First-principles data

Q: What does vdW-DF3-opt2 give for Y2Te3 (R-3m)?
A: The ΔEf is -1.4 eV atom⁻¹.

Q: What does r2SCAN give for orthorhombic NbO5P?
A: The ΔEf is -2.7 eV atom⁻¹.

Q: What does r2SCAN give for Ti2RuIr2Ge2 (I-42d)?
A: The ΔEf is -0.8 eV atom⁻¹.

Q: What does r2SCAN give for WScN3 (I4/m)?
A: The ΔEf is -1.0 eV atom⁻¹.

Task: estimate the r2SCAN+rVV10 result for Ga3Mo3Si2As (C2).
Answer: ΔEf -0.3 eV atom⁻¹

Task: estimate the r2SCAN+U result for BaFeO2 (P4/mmm).
Answer: ΔEf -2.2 eV atom⁻¹

Task: estimate the r2SCAN result for AlCsAs2Se5 (P1).
Answer: ΔEf -0.7 eV atom⁻¹

Task: estimate the r2SCAN result for Sr3N2H4 (C2/m).
Answer: ΔEf -0.7 eV atom⁻¹